First-principles data

## NiTiF8 [P-421m]
r2SCAN+rVV10 results
ΔH<sub>f</sub>: -2.61 eV per atom

## SnPt<sub>6</sub>Hf [No. 123]
r2SCAN results
ΔH<sub>f</sub>: -0.77 eV per atom

## SnH<sub>6</sub>C<sub>2</sub>P<sub>2</sub>O<sub>6</sub> [No. 148]
r2SCAN+rVV10 results
ΔH<sub>f</sub>: -1.27 eV per atom

## CeRh3B [Pm-3m]
r2SCAN results
ΔH<sub>f</sub>: -0.80 eV per atom

## Zn<sub>2</sub>HgSiS<sub>5</sub> [No. 1]
r2SCAN+rVV10 results
ΔH<sub>f</sub>: -0.70 eV per atom

## BaBi2Te2O12 [P-3]
r2SCAN+rVV10 results
ΔH<sub>f</sub>: -1.27 eV per atom

## Cs4GeTe4 [P-43n]
r2SCAN+rVV10 results
ΔH<sub>f</sub>: -1.02 eV per atom

## ScAuO<sub>2</sub> [No. 194]
r2SCAN results
ΔH<sub>f</sub>: -2.44 eV per atom

## MgHo<sub>2</sub>Te<sub>4</sub> [No. 227]
r2SCAN results
ΔH<sub>f</sub>: -1.49 eV per atom

## CuIr2O6 [P321]
r2SCAN results
ΔH<sub>f</sub>: -0.77 eV per atom

## Ti<sub>3</sub>BO [No. 31]
PBEsol results
ΔH<sub>f</sub>: -1.49 eV per atom

## ZnZr<sub>3</sub>O [No. 63]
r2SCAN results
ΔH<sub>f</sub>: -1.33 eV per atom